With PBEsol, we obtain for CsKO2Cl in Cm a formation energy of -1.27 eV/atom.

Calculations on Ga₃PSb₂ in Pmm2, no. 25 with HSE06 yield a theoretical smallest direct gap of 0.611 eV.

With HSE06, we obtain for W₂CoIr₃ in R-3m, no. 166 (fixed Nb₂CoIr₃ cell) a net magnetic moment of 0.26 μB/atom.

Experiment gives Ge0.6Si0.4 (alloy, amorphous) an optical gap of 1.41 eV (film, hydrogenated alloy). Calculations on ordered Ge₀.₆Si₀.₄ in R-3m, no. 166 (under biaxial strain of +4.5% in the (0001) plane, other dimensions fixed) with HSE06 yield a theoretical band gap of 0.44 eV.

Calculations on Mg₃P₂ in P-3m1, no. 164 with r2SCAN yield a hole mass (harmonic mean over directions) of 0.357 m_e, a shear modulus (Hill average) of 30.44 GPa, a Young's modulus (Hill average) of 79.25 GPa, an elastic constant C11 of 126.2 GPa and an elastic constant C12 of 57.68 GPa.

With HSE06, we obtain for LiCN in Pmmn, no. 59 a theoretical smallest direct gap of 6.549 eV.

With LDA, we obtain for MnGa₄ in Im-3m, no. 229 a net magnetic moment of 0.00 μB/atom.

With rSCAN, we obtain for Ti₂IrNi₃ in R-3m, no. 166 (remark: doubtful: it includes the strain energy of another functional's geometry) a formation energy of -0.46 eV/atom.

Calculations on Ti₂Rh₂AsP in P-4m2, no. 115 with optB88-vdW (remark: doubtful) yield a mean electron effective mass of 0.62 m_e.

Calculations on 1T-TaS₂ in P-3m1, no. 164 (under biaxial strain of -1.2% in the (0001) plane) with HSE06+D3(BJ) yield a theoretical band gap of 0.00 eV.

With r2SCAN, we obtain for BaCuZnSn in R3m, no. 160 (fixed BaCuZnAl cell) a density of states within about 0.2 eV of the Fermi level of 0.562 states/eV per atom and a mean Fermi velocity of 4.514 10⁵ m/s.

With PET-OMat-S (machine-learned potential), we obtain for YTiWIr₂ in I-4m2, no. 119 an elastic constant C44 of 45.83 GPa, a Poisson's ratio (Hill average) of 0.355, a longitudinal speed of sound in a polycrystal of 4.449 km/s, a transverse speed of sound in a polycrystal of 2.110 km/s and an elastic Debye temperature of 262.3 K.

With DD-r2SCANH, we obtain for Ba₂Ta₂O₇ in Imma, no. 74 (+1.2% [001]/[010] shear strain) a theoretical band gap of 5.24 eV.

With r2SCAN, we obtain for MgZnHfO₄ in Imma, no. 74 a density of 6.781 g/cm³, a mean distance to the nearest neighbour of 2.027 Å, a lattice constant a of 6.005 Å, a lattice constant b of 6.265 Å, a lattice constant c of 8.649 Å and a mean distance from the Hf site to its 6 nearest neighbours of 2.083 Å.

With PBEsol, we obtain for CaCrOSe in Pmn2₁, no. 31 a volume of 17.8 Å³/atom.

With vdW-DF-C09, we obtain for Ba₂SrCaS₄ in Cmmm, no. 65 (remark: doubtful) a mean electron effective mass of 0.40 m_e.